Calculated properties

Crystal	Symmetry	Theory	DOS at E_F [per eV per atom]
Sn₃ZnY₄	Pmm2	r2SCAN	0.62
ZrLa₄As₅	I4	r2SCAN+rVV10	0.24
ErFe4Ge2	P42/mnm	r2SCAN	0.49
Ba2Sr3Ag2	C2/m	r2SCAN	0.76
Ni₉CoGe₂	P4/mmm	r2SCAN	0.60
ordered Sc₃As₀.₅P₁.₅	P2₁/m	r2SCAN	0.60
Ca₁₂P₅N₂	C2/m	r2SCAN+rVV10	0.27
Co3CuAl4	P4/mmm	r2SCAN	0.23